Computed values

KNaMgCl4 (space group P21/m) | r²SCAN+rVV10 | energy above hull 81 meV/atom | cohesive energy 3.47 eV/atom | density 2.04 g/cm³
tetragonal Ag2 Br3 Cs3 I2 (space group I4/mmm) | r²SCAN+rVV10 | volume 42.5 Å³ per atom
orthorhombic Ba1 In2 Ir1 (space group Cmcm) | DFT-r2SCAN | quadrupole coupling size (In) 210 MHz | highest NQR line (In) 35.1 MHz
monoclinic In7 Ni4 Y3 (space group C2/m) | DFT-r2SCAN | mean Bader basin volume (Y) 16.7 Å³ | mean Bader basin volume (Ni) 18.4 Å³ | mean Bader basin volume (In) 22.6 Å³
monoclinic C15H16BrNO4 (space group P21) | r²SCAN+rVV10 | energy of formation -0.29 eV per atom
cubic Fr2NaCmF6 (space group Fm-3m) | DFT-r2SCAN | sizes of spin moments (with spin-orbit coupling, Cm) 6.18 μB | net spin moment (with spin-orbit coupling) 6.83 μB per formula unit
monoclinic C4H2Ag2O4 (space group P21/c) | r²SCAN+rVV10 | mean electron mass 1.60 electron masses
YCuTeS (space group R-3m) | DFT-r2SCAN | electron mass (in the ab plane) 0.65 m_e | electron mass (along c) 0.83 m_e
tetragonal In2 Ti1 Zr9 (space group P4/mmm) | DFT-r2SCAN | unscreened plasma energy of free electrons 2.70 eV | least unscreened plasma energy over polarisations 2.45 eV | lowest plasmon 15.99 eV | plasmonic quality −ε1/ε2 at 633 nm 0.25 | sunlight absorbed by an opaque piece 37 % | daylight through a 10 nm film 23 %
Hf2FeSi2 (space group P4/mbm) | DFT-r2SCAN | net moment 0.00 μB per atom
triclinic Cl1 Mo1 S3 Se1 (space group P-1) | DFT-HSE06 | computed least direct gap 2.48 eV | computed band gap with spin-orbit coupling 2.18 eV
rhombohedral As1 Bi1 Hg1 (space group R3m) | r²SCAN+rVV10 | quadrupole coupling size (As) 5.22 MHz | highest NQR line (As) 2.61 MHz
tetragonal La3 Sc1 (space group I4/mmm) | DFT-r2SCAN | field gradient Vzz (Sc) -1.15 ×10²¹ V/m² | field gradient's asymmetry (Sc) 0.00 | quadrupole coupling size (Sc) 6.09 MHz | highest NQR line (Sc) 1.31 MHz
orthorhombic Cu2 O3 Sn1 (space group Imm2) | DFT-HSE06 | computed band gap 0.00 eV
orthorhombic Cs1 Sc1 Se3 Zn1 (space group Cmcm) | r²SCAN+rVV10 | electrons per atom (filled shells, Cs 5p) 6.0 | band centre from the valence band top (filled shells, Cs 5p) -8.21 eV | electrons per atom (filled shells, Zn 3d) 10 | band centre from the valence band top (filled shells, Zn 3d) -6.60 eV | electrons per atom (filled shells, Sc 3d) 1.6 | electrons per atom (filled shells, Se 4p) 5.0
tetragonal Ti1 V3 (space group P4/nmm) | DFT-r2SCAN | electrons per atom (filled shells, Ti 3d) 3.0 | band centre from the Fermi level (filled shells, Ti 3d) -1.26 eV | electrons per atom (filled shells, V 3d) 4.0 | band centre from the Fermi level (filled shells, V 3d) -1.60 eV